DFT results

[TPSS] Ni2KPBr (space group I4mm, No. 107), at p = 4 GPa: density of states within about 0.2 eV of the Fermi level = 0.656 states/eV per atom
[PBEsol] TiY3O6 (space group P-62m, No. 189), (0001) biaxial strain, ε = -1%: density of states within about 0.2 eV of the Fermi level = 0.479 states/eV per atom, spin polarisation near the Fermi level = 71.26 %, largest spin moment on one atom = 0.516 μB, energy relative to the unstrained cell = 2.114 meV/atom, mean in-plane stress, positive in tension = -1.798 GPa
[PBE] FeMo (space group Cmme, No. 67), -1% [100] uniaxial strain: density of states within about 0.2 eV of the Fermi level = 0.755 states/eV per atom, spin polarisation near the Fermi level = 5.47 %, largest spin moment on one atom = 2.242 μB
[PBE+D3(BJ)] SnAl2CuO6 (space group P-3m1, No. 164): density of states within about 0.2 eV of the Fermi level = 0.309 states/eV per atom, spin polarisation near the Fermi level = -90.83 %, largest spin moment on one atom = 0.711 μB
[PBEsol] arsenic (space group Pm-3m, No. 221): density of states within about 0.2 eV of the Fermi level = 0.421 states/eV per atom, mean Fermi velocity = 16.04 10⁵ m/s
[WC] cupric oxide (space group P42/mmc, No. 131): density of states within about 0.2 eV of the Fermi level = 0.559 states/eV per atom, mean Fermi velocity = 2.958 10⁵ m/s
[LDA] Cu3Ni (space group Pmmm, No. 47) (remark: doubtful): density of states within about 0.2 eV of the Fermi level = 0.496 states/eV per atom
[LAK] ZnSbBiS (space group P4/nmm, No. 129), at p = 3 GPa: density of states within about 0.2 eV of the Fermi level = 0.119 states/eV per atom
[optB88-vdW] GaKSSe (space group P3m1, No. 156): density of states within about 0.2 eV of the Fermi level = 0.724 states/eV per atom
[r2SCAN] NbHfO4 (space group P-4m2, No. 115), at p = 5 GPa: density of states within about 0.2 eV of the Fermi level = 0.650 states/eV per atom
[LDA] NaBaP6 (space group Cm, No. 8), shear strain of +3.38% between the [001] and [010] directions: density of states within about 0.2 eV of the Fermi level = 0.196 states/eV per atom
[r2SCAN] Si5CGe4 (space group R3m, No. 160), +1% [0001] uniaxial strain: density of states within about 0.2 eV of the Fermi level = 0.054 states/eV per atom, energy relative to the unstrained cell = 1.212 meV/atom, uniaxial stress, positive in tension = 2.076 GPa
[PBEsol] ZnCdMgSe3 (space group P3m1, No. 156) (remark: doubtful): density of states within about 0.2 eV of the Fermi level = 0.071 states/eV per atom
[PBE] Pd2Fe3Re3 (space group Amm2, No. 38): density of states within about 0.2 eV of the Fermi level = 0.904 states/eV per atom, spin polarisation near the Fermi level = 16.51 %, largest spin moment on one atom = 2.004 μB
[PBE] ordered Sn0.1Si0.4Ge0.5 (space group R3m, No. 160), (11-20) biaxial strain, ε = +1% (remark: doubtful: the k-mesh, or the interpolation on it, may be too coarse): density of states within about 0.2 eV of the Fermi level = 0.067 states/eV per atom
[AM05] Ag2NiSn (space group Fm-3m): density of states within about 0.2 eV of the Fermi level = 0.495 states/eV per atom, mean Fermi velocity = 6.620 10⁵ m/s
[PBEsol] ZnCr4GeC2 (space group P-6m2, No. 187): density of states within about 0.2 eV of the Fermi level = 0.817 states/eV per atom
[rVV10] CsCl-type LiHg (space group Pm-3m), -1.5% uniaxial strain along [110]: density of states within about 0.2 eV of the Fermi level = 0.324 states/eV per atom, mean Fermi velocity = 11.41 10⁵ m/s, energy relative to the unstrained cell = 0.263 meV/atom, uniaxial stress, positive in tension = -0.471 GPa
[vdW-DF-C09] yttrium nickel borocarbide (space group I4/mmm, No. 139): density of states within about 0.2 eV of the Fermi level = 0.480 states/eV per atom
[PBE] NiPdCoMn (space group Pmmm, No. 47) (remark: doubtful): density of states within about 0.2 eV of the Fermi level = 1.081 states/eV per atom
[LDA] YSc2N3 (space group I4/mmm, No. 139), (001) biaxial strain, ε = +1.6%: density of states within about 0.2 eV of the Fermi level = 0.025 states/eV per atom
[r2SCAN+rVV10] TiSi2C3 (space group P3m1): density of states within about 0.2 eV of the Fermi level = 0.353 states/eV per atom
[r2SCAN+rVV10] PbSi3C3Sn (space group P3m1, No. 156), (0001) biaxial strain, ε = -0.8% (remark: doubtful: the k-mesh, or the interpolation on it, may be too coarse): density of states within about 0.2 eV of the Fermi level = 0.172 states/eV per atom
[PBEsol] GaInNAs (space group Pmm2, No. 25), (100) biaxial strain, ε = -1%: density of states within about 0.2 eV of the Fermi level = 0.211 states/eV per atom, mean Fermi velocity = 4.499 10⁵ m/s, mean in-plane stress, positive in tension = -1.325 GPa